Calculations on a surface Si atom (bonded to 3 Si, and to N of the adsorbate; 0.3 Å below the adsorbate-free surface's top heavy atom; one of 2 alike) beside reacted Ta(NMe2)5 (split into C6H18N3Ta (on Si) and 2 × C2H6N (on Si)) on bare Si(100), with buckled dimers (p(2×2)) (coverage 0.85 per nm²) with PBEsol ΔSCF on r²SCAN+rVV10 geometries (remark: its lab check passed, but had no case like this; other products may be lower) yield a Si 2p3/2 core-electron binding energy (CEBE) from the adsorbate-free substrate's vacuum level on a scale anchored to one measured line of 104.81 eV and a Si 2p3/2 core-level shift with respect to the substrate line of 0.47 eV.
Calculations on the dissociation AlH2(Me-amd)* → AlH2* + Me-amd* on the Al/Co-terminated CoAl(110) surface (Me-amd: N,N'-dimethylacetamidinate) with RPBE//rev-vdW-DF2 (remark: the path may rise further; a much lower path may exist; only an estimate, as no saddle converged) yield an energy barrier for the surface reaction from the adsorbed initial state of 2.21 eV and a transition-state energy relative to the gas-phase reactant of -0.60 eV.
With LC-ωPBE-D3(BJ)/SMD//B3LYP-D4, we obtain for B–O bond breaking by H2F3⁻(aq) in the B(OH)2-OSi(OH)3 cluster model of borosilicate glass (1 M etchant, 3 more waters treated explicitly, associative channel) (remark: this method missed its lab check) a relative Gibbs energy of the pre-reactive complex (25 °C, separated reactants as zero) of 11.8 kJ/mol, a ΔG‡(TS1) vs. separated reactants (B–F formation + H transfer, 25 °C) of 42.7 kJ/mol, a free energy of intermediate 1 (adduct) at 25 °C with respect to the separated reactants of 11.9 kJ/mol, a relative Gibbs energy of the adduct INT2 (25 °C, separated reactants as zero) of 26.5 kJ/mol, a Gibbs free energy of TS3 (B-O bond cleavage) relative to the separated reactants at 25 °C of 36.5 kJ/mol and a product-complex free energy at 25 °C, referenced to the free reactants of -3.0 kJ/mol.
With scalar-relativistic ωB97M-V, we obtain for a neutral Na atom interacting with a neutral Cs atom in vacuum (head-on impact, CM-frame energies, lowest electronic state obtained) (remark: not checked against measurements) a minimum interatomic separation R_min in a collision at 1 eV of 2.425 Å, a minimum interatomic separation R_min in a collision at 3 eV of 2.102 Å, a minimum interatomic separation R_min in a collision at 10 eV of 1.725 Å, a minimum interatomic separation R_min in a collision at 30 eV of 1.378 Å, a minimum interatomic separation R_min in a collision at 100 eV of 1.023 Å and a minimum interatomic separation R_min in a collision at 300 eV of 0.772 Å.
With r²SCAN+rVV10 with PBEsol's Born charges and ε∞, we obtain for rutile TiO2 with 1 Y for Ti and 1 Cl for O in 8 formula units (lowest arrangement found, stress-free, space group Cm, the ideal rutile cell's axes a ≤ b, single domain at 0 K and fixed strain) (remark: this method missed its lab check; a very soft mode makes the permittivity uncertain along one axis; the cell is polar, so this may be a frozen ferroelectric's response; its symmetry isn't settled; undoped rutile TiO2 comes out much too soft) a min. principal dielectric constant (static) of 18.8, an intermediate principal static dielectric constant of 42.4 and a largest principal component of the total (electronic + ionic) static dielectric tensor of 169.
Calculations on gaseous RuI (name: ruthenium monoiodide) with binary-encounter-Bethe (BEB) theory on Hartree-Fock orbitals with an ωB97M-V threshold (remark: not checked against measurements; Hartree-Fock's electronic state may differ from DFT's) yield an electron-impact total ionization cross section (TICS) at 8 eV of 0.000162 Å², an electron-impact total ionization cross section (TICS) at 10 eV of 0.829 Å², an electron-impact total ionization cross section (TICS) at 12 eV of 2.32 Å², an electron-impact total ionization cross section (TICS) at 15 eV of 4.49 Å², an electron-impact total ionization cross section (TICS) at 20 eV of 7.22 Å² and an electron-impact total ionization cross section (TICS) at 30 eV of 10.1 Å².
Calculations on V_O near the a-HfO2/a-In3GaZn2O8 interface (site in the amorphous In3GaZn2O8 film, 3.9 Å off interface 2, CN = 4 (In)) with HSE06 hybrid DFT (remark: one site in one model; shallow levels aren't counted; the defect moves or rebonds away from this site; a lower structure may be missing) yield a thermodynamically stable charge state for all Fermi levels in the gap of amorphous In3GaZn2O8 of 2 e.
With r²SCAN+rVV10, we obtain for interstitial S inside the layer in free-standing monolayer 2H-WS2 (remark: the same atoms are lower as another defect; not checked against measurements) a binding energy of the free neutral atom to the sheet (positive if bound) of -3.79 eV.
With r²SCAN + a Boltzmann size-effect model, we obtain for AlLi2Pd (F-43m) (J ⟂ [1-10] within the (110) surface plane, single crystal, Fuchs-Sondheimer-type diffuse surfaces with p = 0) (remark: not checked against measurements; its bulk resistivity comes from a calculation that missed its lab check) a ρ(295 K) of a square wire, w = h = 5 nm of 26.0 uOhm cm, a ρ(295 K) of a square wire, w = h = 10 nm of 16.5 uOhm cm and a ρ(295 K) of a square wire, w = h = 20 nm of 11.8 uOhm cm.
Calculations on the gas-phase reaction Al(N(CH3)2)2(CH3O) → AlH(N(CH3)2)2 + HCHO with optB88-vdW//PBE0-D3(BJ) (remark: not checked against measurements) yield a reaction enthalpy at 298 K of 195.8 kJ/mol.
Calculations on GaLaZn (P6_3/mmc) (r2SCAN-relaxed structure) with r²SCAN with spin–orbit coupling + Boltzmann transport with a constant mean free path (remark: the same calculation in r2SCAN missed its lab check; the mean Hall coefficient's sign depends on the scattering that is assumed) yield an ordinary RH at 295 K (H ∥ a, low-field limit, negative if electron-like) of -0.746 ×10⁻¹⁰ m³/C, a low-field ordinary Hall coeff. (295 K, B ∥ c, n-type negative) of -1.51 ×10⁻¹⁰ m³/C and an ordinary Hall coefficient R0 in the weak-field limit at 295 K, averaged over directions (negative for electron-like carriers) of -1.00 ×10⁻¹⁰ m³/C.
Calculations on an O atom (bonded to 1 In, 1 Ga and 2 Zn at 1.92 to 2.11 Å) in low-density amorphous InGaZnO4 (5.24 g/cm³) (non-defective cell, melt-quench realization 4) with LAK on r²SCAN geometries (remark: such values missed their lab check; a learned potential made the glass) yield a nuclear quadrupole coupling constant C_Q of ¹⁷O of 1.42 MHz.
With PBE0-D3(BJ), we obtain for gaseous WOBr4 an interatomic distance between the central tungsten atom and the oxygen atom of the ligand of 1.661 Å, an interatomic distance between the central tungsten atom and the bromine atom of the ligand of 2.441 Å, an IAO atomic charge at the W centre of 1.38 e and a QTAIM atomic charge q(W) at the central atom of 2.41 e.
With ωB97M-V/SMD//B3LYP-D4, we obtain for Si–N bond scission by aqueous HF/CH3COOH in the SiN_x model cluster Si(NH2)3-NHSiH3 (3 additional explicit water molecules, 1 M preassociated etchant, associative pathway) (remark: this method missed its lab check; the change with temperature is unreliable; probably overstates the barrier, as another protonated group would leave first; ωB97M-V's Si-N barriers are far below those from measured etch rates) an overall free-energy barrier ΔG‡ (80 °C, largest climb from the reactants or any earlier minimum) of 29.7 kJ/mol and a log10 k (Eyring, per bond, k in s⁻¹, 80 °C, 1 M preassociated etchant) of 8.5.
Calculations on Ta at the coincidence interface of Mo(110) with Ru(0001) (one solute atom per 1.05 nm², matched at 15:16 surface cells, rotated by 24.7°, Ru strained by 3% and 0.9%) with r2SCAN meta-GGA (remark: not checked against measurements; an idealized interface, with no sites tried inside the Ru) yield a free-surface segregation energy of a solute from a substitutional site in bulk Mo to the Mo fracture surface (negative if bound) of 0.02 eV.
Calculations on the reaction BuSH → SBu* + H* (by S-H scission, with the H going to the surface's O; BuSH = butanethiol) on (2×2)-O/Ru(0001) with 1/4 ML of O at hcp sites (1.01 nm² surface unit cell, gas-phase pressure of 10 Pa) with transition-state theory on r²SCAN+rVV10 (remark: this method missed its lab check on sticking probabilities) yield a log10 A (s⁻¹), reaction from the adsorbed state, 250 °C of 13.0 and a log10 of the first-order rate constant for reaction of the adsorbed species, in s⁻¹, at 250 °C of 8.9.
Calculations on a S-on-N substitution (S_N) in anosovite-type tantalum(V) nitride (8f Wyckoff site, 3 Ta neighbours, mean distance 2.01 Å) with r²SCAN with HSE06 band edges (remark: a further charge may be stable; this method missed its lab check) yield a most positive thermodynamically stable charge state of 1 e and a lowest value of q among the stable charge states of 0.00 e.
Calculations on surface-bound Si3H8 on silicon-terminated tetragonal MoSi2(112) with optB88-vdW//rev-vdW-DF2 (remark: the same calculation in rev-vdW-DF2 missed its lab check on binding energies) yield a harmonic ΔG_ads at 200 °C, 10 Pa of 0.58 eV, a harmonic ΔG_ads at 300 °C, 10 Pa of 0.83 eV and a harmonic ΔG_ads at 400 °C, 10 Pa of 1.07 eV.
Calculations on the gas-phase reaction Al(CH3CH(CH2)CH3)2(Me-amd) → Al(CH3CH(CH2)CH3)(Me-amd) + CH3CH(CH2)CH3 (Me-amd: N,N'-dimethylacetamidinate) with optB88-vdW//PBE0-D3(BJ) (remark: not checked against measurements) yield a reaction enthalpy at 298 K of 320.2 kJ/mol.
Calculations on SiHCH3* → CH3* + SiH* over Ni-terminated δ-Ni2Si (100) (b < a < c) with rev-vdW-DF2 (remark: not checked against measurements) yield a ΔE_rxn (species adsorbed separately) of 0.46 eV.
Calculations on the product complex of the gas-phase ligand exchange WF6 + AlH3 → WHF5 + AlH2F (singlet) with ωB97X-D3(BJ) yield an entropy change from the isolated reactants at 298 K and 1 bar of -124.2 J/(mol K), a length of the additional W-Al bond between the two reactants of 2.92 Å, a Mayer bond order (MBO) of the additional W–Al bond linking the reactants of 0.19, a length of the additional W-H bond between the two reactants of 1.80 Å, a Mayer bond order (MBO) of the additional W–H bond linking the reactants of 0.61 and a length of the additional F-Al bond between the two reactants of 1.76 Å.
With HSE06 on r²SCAN geometries, we obtain for an O atom (bonded to 1 In and 3 Zn; 3.97 Å from the defect) at interstitial H (charge -1; as H on metal; nearest metals Zn at 1.5 Å, Zn at 1.9 Å, Zn at 2.3 Å, In at 2.7 Å and Zn at 3.3 Å) in amorphous phase of In-Ga-Zn-O with 2:1:2 cation stoichiometry (remark: such values missed their lab check; a learned potential made the glass; usually not the lowest form at this charge; includes a lasting rearrangement of the glass) a nuclear quadrupole coupling constant C_Q of ¹⁷O of 2.51 MHz.
With ωB97M-V//ωB97X-D3(BJ), we obtain for the gas-phase dissociation ZnClBr⁻ → ZnCl + Br⁻ (remark: not checked against measurements) a reaction energy for dissociation at 0 K of 1.73 eV.
Calculations on gaseous RhCp(PF3) (name: (cyclopentadienyl)(trifluorophosphine)rhodium) with binary-encounter-Bethe (BEB) theory on Hartree-Fock orbitals with an ωB97M-V threshold (remark: not checked against measurements; Hartree-Fock's electronic state may differ from DFT's; a ground state's spin is unsure) yield an electron-impact total ionization cross section (TICS) at 8 eV of 0.213 Å², an electron-impact total ionization cross section (TICS) at 10 eV of 0.773 Å², an electron-impact total ionization cross section (TICS) at 12 eV of 1.64 Å², an electron-impact total ionization cross section (TICS) at 15 eV of 3.36 Å², an electron-impact total ionization cross section (TICS) at 20 eV of 6.87 Å² and an electron-impact total ionization cross section (TICS) at 30 eV of 13.1 Å².
With HSE06 on r²SCAN geometries, we obtain for an O atom (bonded to 1 In, 1 Ga and 1 Zn at 1.79 to 2.03 Å) in amorphous phase of In-Ga-Zn-O with 4:2:3 cation stoichiometry (non-defective cell, melt-quench realization 6) (remark: such values missed their lab check; a learned potential made the glass) a nuclear quadrupole coupling constant C_Q of ¹⁷O of 6.13 MHz.
With HSE06 hybrid DFT, we obtain for B on N's site next to interstitial H in h-BN (P63/mmc) (at the measured lattice, charge +1, Cs symmetry, local vibrational mode: the 2nd highest of 2, mainly a stretch of B-H) an ω_harm (96-site cell, 1 k-point) of 1967 1/cm.
With r²SCAN+rVV10, we obtain for the reaction N-H* + Ru(EtCp)2 → N-Ru(EtCp)* + EtCpH (first ligand exchange) on β-Si3N4(0001) substrate with reactive-site densities of 6.0 NH2/nm² and 6.0 NH/nm² (slab model with a 1.50 nm² lateral cell) (remark: not checked against measurements) an adsorption energy before reaction (negative if bound) of -0.73 eV, a reaction energy after desorption of the gaseous product, relative to the separated reactants of 2.00 eV, a reaction energy for the lowest-energy site found, between separated reactants and separated products of 1.92 eV, a reaction energy ΔE, separated reactants → adsorbed products (before desorption) of 1.52 eV and an energy required to desorb the gaseous product of 0.48 eV.
Calculations on an O atom (bonded to 2 In, 1 Ga and 1 Zn at 1.88 to 2.36 Å) in amorphous phase of In-Ga-Zn-O with 1:1:4 cation stoichiometry (non-defective cell, melt-quench realization 4) with HSE06 on r²SCAN geometries (remark: such values missed their lab check; a learned potential made the glass) yield a nuclear quadrupole coupling constant C_Q of ¹⁷O of 1.76 MHz.
With RPBE on r²SCAN+rVV10 geometries, we obtain for one W adatom on freestanding perfect 1H-WSe2 monolayer with the in-plane lattice expanded by 6% biaxially (remark: not checked against measurements) a cross-layer diffusion barrier from the global-minimum site of 2.72 eV.
Calculations on the aqueous cleavage of the Ge-H bond of GeH(GeH3)2-H (a cluster model of germanium) by water (2 further explicit waters, in pure water, direct path with no adduct) with LC-ωPBE-D3(BJ)/SMD//B3LYP-D4 (remark: this method missed its lab check; the change with temperature is unreliable; ωB97M-V's barriers for Ge and SiGe are far above those from measured etch rates) yield a log10 of the per-bond transition state theory rate in s⁻¹ at 80 °C in pure H2O of -20.6 and a log10 of the per-bond transition state theory rate in s⁻¹ at 160 °C in pure H2O of -15.9.
With r²SCAN+rVV10, we obtain for Si2Cl6 adsorbed on clean cubic TaN(100) (distorted) (not dissociated, surface concentration 0.65E14 cm-2) (remark: partly dissociated, with a bond stretched by over 18%; the thin slab distorts; the surface is metastable, as it has a lower form) a net QTAIM charge of the adsorbate of -1.20 e and a Φ(with adsorbate) − Φ(without adsorbate) of 0.87 eV.
Calculations on N_2O≡Si dangling bond near the Si(001)/Si4O5N2 interface (1.9 Å into the amorphous Si4O5N2 from interface 1, total charge 0, reaction: Si• + HF → Si-F + H) with LC-ωPBE + transition-state theory with a kT/h prefactor (remark: one path at one site in one model; the bonds that change differ from those named; the released atom ends up bonded, not free; may include a change elsewhere in the stack; not checked against measurements) yield a common logarithm of the forward rate coefficient in s⁻¹, with zero-point correction, at 125 °C of 1.8 and a common logarithm of the forward rate coefficient in s⁻¹, with zero-point correction, at 400 °C of 6.5.